Computed values

## Q³ α-cristobalite SiO₂(101) surface (4.9 SiOH nm⁻²), loss peak (mostly the symmetric C-H stretch of CH3 bonded to Si) in the infrared difference spectrum (after less before, reacting groups only, field normal to the surface, 20 cm-1 line width) of the step O-SiMe3* + WF6 → O-WF5* + SiMe3F (earlier: SiMe3(NMe2) binds at O-H and loses NMe2 as HNMe2), cell area 1.6 nm²
r2SCAN+rVV10 results
remark: such values missed their lab check in r2SCAN+rVV10; the product may have lower forms
band position (harmonic approximation): 3010 cm^-1